Computed values

Formula & Space group & System & Theory & Remark & Result & expt. \\
\hline
tetragonal ordered Ge0.25Si0.75 & P-4m2 & - & GGA-PBEsol & doubtful: two programs disagree under PBEsol & average lattice thermal conductivity at room temperature 72.16 W/m·K; κL,c(300 K) 65.40 W/m·K; κl,avg (300 K, no isotope scattering) 79.48 W/m·K & Ge0.25Si0.75 (alloy, amorphous): thermal conductivity = 0.76 W/(m K) (298 K, cross-plane, sputtered film), thermal conductivity = 0.76 W/(m K) (298 K, sputtered film, out-of-plane) \\
Al3NAs2 & Imm2 & - & HISS & - & theoretical energy gap 0.88 eV & - \\
chalcopyrite ZnSiP2 & I-42d & at 5 GPa & r2SCAN meta-GGA & - & V/N 18.0 Å^3/atom & - \\
rhombohedral LaBiFe2O6 & R32 & - & GGA-PBEsol & - & magnetic moment 0.60 μB per atom & - \\